Calculated properties

benzotriazole adsorbed on bare Cu(111), not dissociated, surface concentration 1.14E14 cm-2 by r²SCAN+rVV10 => shortest bond from adsorbate N to surface Cu 2.07 Å, largest change in N-N bond length on adsorption 0.030 Å